First-principles data

With r2SCAN meta-GGA, we obtain for Cs2GeBr4 (space group I4/mmm, #139) a mean atomic volume of 39.2 Å³/atom. Calculations on TbCuZn (space group Imm2, #44) with r2SCAN meta-GGA (remark: 4f moments left out) yield a net magnetization of 0.00 μ_B/atom.